1. tetragonal Rh2YGe2 (I4/mmm): DFT (r2SCAN) enthalpy of formation -0.96 eV per atom
2. trigonal Cu3TlO2 (P-3m1): r²SCAN+rVV10 enthalpy of formation -0.51 eV per atom
3. orthorhombic Rb2Si3B2O10 (Fdd2): DFT (r2SCAN) enthalpy of formation -2.81 eV per atom
4. monoclinic Ac2As2O7 (Pm): DFT (r2SCAN) enthalpy of formation -2.60 eV per atom
5. SrHfS2 (P63/mmc): DFT (r2SCAN) enthalpy of formation -1.84 eV per atom
6. hexagonal RhY2Si3 (P6/mmm): DFT (r2SCAN) enthalpy of formation -1.00 eV per atom
7. trigonal Ti2ZrBa3O9 (P-3m1): r²SCAN+rVV10 enthalpy of formation -3.54 eV per atom
8. tetragonal SnPd5S (P4/mmm): DFT (PBEsol) enthalpy of formation -0.40 eV per atom
9. tetragonal Sn3NiBa (I4mm): r²SCAN+rVV10 enthalpy of formation -0.53 eV per atom
10. orthorhombic Al6La (Cmmm): DFT (PBEsol) enthalpy of formation -0.18 eV per atom
11. rhombohedral Th3N3H2 (R3m): r²SCAN+rVV10 enthalpy of formation -1.46 eV per atom
12. cubic Ga2CuCo (Fm-3m): DFT (r2SCAN) enthalpy of formation -0.04 eV per atom
13. rhombohedral GaAcO3 (R-3c), spin-restricted: DFT (r2SCAN) enthalpy of formation -2.96 eV per atom
14. tetragonal Zn4AuRh5 (P4/mmm): DFT (r2SCAN) enthalpy of formation -0.28 eV per atom
15. rhombohedral Ta3TmS6 (R32): DFT (r2SCAN) enthalpy of formation -1.55 eV per atom
16. orthorhombic Be4Te3Se (Pmn21): hybrid DFT (HSE06) enthalpy of formation -0.59 eV per atom
17. trigonal YSF (P-3m1): DFT (r2SCAN) enthalpy of formation -3.32 eV per atom
18. monoclinic Nb2CuKO6 (C2/m): DFT (r2SCAN) enthalpy of formation -2.44 eV per atom
19. cubic AcOF (F-43m): DFT (r2SCAN) enthalpy of formation -4.11 eV per atom
20. rhombohedral Al2YLaO6 (R32): DFT (r2SCAN) enthalpy of formation -3.60 eV per atom
21. rhombohedral GdCsO2 (R-3m): DFT (r2SCAN) enthalpy of formation -2.81 eV per atom
22. tetragonal InIrBa (P4/nmm): DFT (PBE) enthalpy of formation -0.27 eV per atom
23. orthorhombic SnLuNaO4 (Pnma): r²SCAN+rVV10 enthalpy of formation -2.62 eV per atom
24. cubic PbAu2Pa (Fm-3m): DFT (r2SCAN) enthalpy of formation -0.33 eV per atom
25. orthorhombic MoP2 (Cmc21): DFT (r2SCAN) enthalpy of formation -0.56 eV per atom
26. cubic GaLiO2 (Fd-3m): DFT (r2SCAN) enthalpy of formation -2.17 eV per atom
27. orthorhombic Re2ScSiC (Cmcm): DFT (r2SCAN) enthalpy of formation -0.40 eV per atom
28. cubic TlPd3H (Pm-3m): r²SCAN+rVV10 enthalpy of formation -0.30 eV per atom
29. tetragonal CdMo4B4 (P-4m2): r²SCAN+rVV10 enthalpy of formation -0.42 eV per atom
30. orthorhombic Cu3Ag2KS3 (Cmcm): DFT (r2SCAN) enthalpy of formation -0.41 eV per atom
31. tetragonal HfGeO4 (I41/amd): DFT (r2SCAN) enthalpy of formation -2.81 eV per atom
32. hexagonal SnIrY (P-62m): DFT (r2SCAN) enthalpy of formation -0.91 eV per atom